Calculated properties

At the HISS level, Zn_{Si} in β-silicon nitride (spin state with total moment 2 μB for defect charge 0 and 1 μB for defect charge -1) (remark: such values missed their lab check) shows an E(q = 0, R_eq of q = -1) − E(q = 0, R_eq of q = 0) of 0.81 eV, a Huang–Rhys factor on the q = 0 potential energy surface, starting from the q = -1 structure of 12, an energy of the effective phonon mode at charge 0, 1D configuration coordinate for the 0/-1 transition of 59 meV, an E(q = -1, R_eq of q = 0) − E(q = -1, R_eq of q = -1) of 0.95 eV, a Huang–Rhys factor on the q = -1 potential energy surface, starting from the q = 0 structure of 13 and an energy of the effective phonon mode at charge -1, 1D configuration coordinate for the 0/-1 transition of 66 meV.

According to HSE06 on r2SCAN geometries, an O atom (bonded to 1 In and 3 Zn; 3.14 Å from the defect) at interstitial H (charge -1; as H on metal; nearest metals In at 1.8 Å, In at 2.5 Å, In at 2.9 Å, In at 3.2 Å and Zn at 3.3 Å) in amorphous In-Ga-Zn oxide (In:Ga:Zn = 2:1:3) (remark: such values missed their lab check; a learned potential made the glass; usually not the lowest form at this charge) has a ¹⁷O quadrupolar coupling constant C_Q of -2.70 MHz.